Computed values

Q: What does r²SCAN+rVV10 give for a loss peak (mostly the symmetric C-H stretch of CH3 bonded to Si) in the infrared difference spectrum (after less before, reacting groups only, field normal to the surface, 20 cm-1 line width) of the step O-SiMe3* + MgCp2 → O-Mg(C5H5)* + Si(C5H5)Me3 (earlier: SiMe3(NMe2) binds at O-H and loses NMe2 as HNMe2) on (101)-oriented alpha-cristobalite SiO₂ with 4.9 Q3 Si-OH surface sites per nm² (1.6 nm² surface cell) (remark: not checked against measurements; the product may have lower forms)?
A: The per-cell reduction in infrared intensity IIR, from peak height as a single-line equivalent is 2.1 km/mol.

Task: estimate the r²SCAN+rVV10 result for a loss peak (mostly the bend of OH bonded to In and Zr) in the infrared difference spectrum (after less before, reacting groups only, field normal to the surface, 20 cm-1 line width) of the step O-ZrCl3* + H2O → O-ZrCl2(OH)* + HCl (earlier: ZrCl4 binds at O-H and loses Cl as HCl) on OH-terminated amorphous InGaZnO₄ (6.9 OH nm⁻²) (1.2 nm² surface cell) (remark: not checked against measurements; one small patch, and a learned potential made the glass; other bonds also changed, which the equation doesn't show; the product may have lower forms).
Answer: per-cell reduction in infrared intensity IIR, from peak height as a single-line equivalent 16 km/mol

Q: What does r²SCAN+rVV10 give for a loss peak (mostly the antisymmetric N-H stretch of NH2 bonded to Si) in the infrared difference spectrum (after less before, reacting groups only, field normal to the surface, 20 cm-1 line width) of the step N-H* + HfCl4 → N-HfCl3* + HCl on Si(100)-(2×1), with one NH2 and one H on each dimer, and every NH2 on the same side of the row (1.2 nm² cell) (remark: not checked against measurements; the product may have lower forms)?
A: The per-cell reduction in infrared intensity IIR, from peak height as a single-line equivalent is 2.7 km/mol.